Calculated properties

| Crystal | Case | Theory | Breaking aluminum–chlorine bond distance [angstrom] | Mayer bond order of the scissile aluminum–chlorine bond | Breaking silicon–nitrogen bond distance [angstrom] | Mayer bond order of the scissile silicon–nitrogen bond | Al-N distance (forming bond) [angstrom] | MBO of the forming Al–N bond |
|---|---|---|---|---|---|---|---|---|
| transition state of the gas-phase ligand exchange Al(CH3)2Cl + Si(CH3)3(N(CH3)2) → Al(N(CH3)2)(CH3)2 + SiCl(CH3)3 | on the singlet surface | ωB97X-D3(BJ) | 2.35 | 0.50 | 2.47 | 0.30 | 1.88 | 0.74 |